Computed values

We ran r²SCAN+rVV10 on Ru2CoAl3 (P-3m1) and found that its average DOS within approximately ±0.4 eV of the Fermi level is 0.661 states/eV per atom.
When O_i^{0} in TaSn3SSe7 (#6) (cell size N_atoms = 24) is calculated with PBEsol, the average DOS within approximately ±0.4 eV of the Fermi level is 0.199 states/eV per atom.
We ran vdW-DF-cx on W_Ta in Ta2Nb2Mn (#139) (1 in every 10 substituted) and found that its average DOS within approximately ±0.4 eV of the Fermi level is 0.851 states/eV per atom.
When In_Ta in Ba2TaRuO6 (#225) (1 in every 4 substituted) is calculated with r²SCAN+D3(BJ), the average DOS within approximately ±0.4 eV of the Fermi level is 0.237 states/eV per atom, the near-EF spin polarization is -93.54 %, the cell spin magnetic moment is 6 Bohr magnetons and the largest on-site spin moment is 1.039 Bohr magnetons.